Calculations on Mg on the Ge site (Mg_Ge) in zinc blende GeSi with r²SCAN with HSE06 band edges yield a trap level Et − Ev (1−/2−) of 0.76 eV and a trap depth Ec − Et (1−/2−) of 0.33 eV.